Computed values

tetragonal Ir2PtAl3 intermetallic [No. 123] by SevenNet-l3i5 (machine-learned potential) → energy of formation -1.0 eV/atom
hexagonal palladium platinum cobalt germanide PdPt2CoGe2 [No. 187] by r²SCAN → energy of formation -0.1 eV/atom
monoclinic magnesium aluminum manganese sulfide Mg2Al2MnS6 [No. 12] by MACE-MPA-0 (machine-learned potential) → energy of formation -1.1 eV/atom
orthorhombic mercury zinc telluride HgZn2Te3 [No. 44] by LDA (remark: doubtful: it includes the strain energy of another functional's geometry) → energy of formation -0.3 eV/atom
trigonal BeGeNa2Sb2 [No. 156] by SCAN → energy of formation -0.2 eV/atom
Sn3Ta2SSe9 [P3m1] by r²SCAN+rVV10 → energy of formation -0.6 eV/atom
tetragonal MgZrPd2 intermetallic [No. 123] by r²SCAN → energy of formation -0.7 eV/atom
hexagonal MnAl6Sn2 intermetallic [No. 189] by r²SCAN → energy of formation 0.1 eV/atom